{"compound": "hydroxylated m-HfO2(-111) with terminal and bridging OH coverages of 2.3 and 2.3 nm⁻²", "system": "surface Hf atom (bonded to 6 O, and to Cl of the adsorbate; 1.9 Å below the adsorbate-free surface's top heavy atom; one of 2 alike) beside intact adsorbed BCl3, 0.76 nm⁻² coverage", "method": "r2SCAN+rVV10", "remark": "a bond of the surface opens", "shortest bond length Hf-O [Å]": 2.01, "longest bond length Hf-O [Å]": 2.27, "bond length Hf-Cl (to the adsorbate) [Å]": 3.06}
{"compound": "hydroxylated α-cristobalite SiO2(101) (single silanols, 4.9 OH/nm²)", "system": "Hf atom (in C5H7HfO2; bonded to 2 O and 5 C, and to O of the surface) of the adsorbed product of the step O-Hf(C5H5)(NMe2)(OH)* + H2O → O-Hf(C5H5)(OH)2* + HNMe2 (earlier: HfCp(NMe2)3 binds at O-H and loses NMe2 as HNMe2, then H2O replaces the grafted group's NMe2 with OH, releasing HNMe2), 0.61 nm⁻² coverage", "method": "r2SCAN+rVV10", "remark": "the product may have lower forms", "shortest bond length Hf-O [Å]": 1.94, "longest bond length Hf-O [Å]": 1.98, "shortest bond length Hf-C [Å]": 2.50, "longest bond length Hf-C [Å]": 2.52, "bond length Hf-O (to the surface) [Å]": 1.94, "height above the adsorbate-free surface's top heavy atom [Å]": 1.4}